Task: estimate the MACE-MPA-0 (machine-learned potential) result for the titanium platinum nickel germanide Ti2PtNiGe2 (R3m).
Answer: enthalpy of formation -0.7 eV/atom